{"formula": "Sn at the symmetric [1-210] tilt grain boundary with (10-11) boundary plane in hcp Ru", "case": "most stable site, one solute atom per 0.66 nm²", "xc": "r²SCAN", "shortest Sn-Ru distance from the solute [Å]": 2.67, "Bader charge of the Sn solute [e]": 0.63, "site volume of the Sn solute from Voronoi tessellation [Å³]": 15.2}